formula	symmetry	method	bulk elastic modulus [GPa]
Mo2 O6 Ti1 V1	R3	r2SCAN+U	194
aluminate sodalite Cd4Al6O12Te	-	DFT (r2SCAN)	107
Au3 Ca2 Mg5	Cmc21	DFT (r2SCAN)	53
Sr3ScNb2O9	P-3m1	DFT (r2SCAN)	173
Mg1 Pd4 Sc3	I4/mmm	DFT (r2SCAN)	115
Ag1 Cu1 Mg3 Rh1 Y3	P-6	DFT (r2SCAN)	65
Si4 V1 W1	C2/m	DFT (r2SCAN)	209
Ni1 Pd2 Sc4 Zn1	R-3m	DFT (r2SCAN)	109
As4 Hf3 Pt3	I-43d	DFT (r2SCAN)	160
Ni1 O8 P2 Sr2	P21/c	r2SCAN+U	77
Mg6Ni16As7	Fm-3m	DFT (r2SCAN)	151
ordered Ba0.8Sr0.2O	I4/m	DFT (r2SCAN)	78